First-principles data

excess Co atom dissolved in P-doped SiO2 glass with P:Si of 1:8, charge state 0, averaged over cells
functional: r2SCAN meta-GGA
remark: the glass is a bond-switching model
Bader charge of Co in the initial state of the migration: 1.28 e
total magnetic moment in the initial state of migration: 3 Bohr magnetons
nearest-neighbour distance of Co in the initial state of migration: 1.87 Å
host strain energy at the start of the migration path: 6.74 eV